Calculated properties

compound	system	functional	core-level Cu 2p3/2 binding energy (from the Fermi level, calibrated to one measured line) [eV]	core-level Cu 2p3/2 binding-energy shift (relative to the substrate's own line) [eV]
Cu(111) (clean surface)	surface Cu atom (bonded to 9 Cu, and to S of the adsorbate; level with the adsorbate-free surface's top heavy atom; one of 3 alike) beside adsorbed atomic S, coverage 1.14 per nm²	RPBE ΔSCF on r2SCAN+rVV10 geometries	932.74	-0.07